compound & symmetry & case & functional & computed band gap [eV] & expt. \\
\hline
orthorhombic RuCo3Si8 & Cmmm & external pressure of 12 GPa & PBEsol & 0.0 & - \\
PdSi & C2/m & on the lattice of NiSi & HSE06 & 0.0 & unstrained PdSi (B31, Pnma): band gap 0 eV (a metal, no gap) \\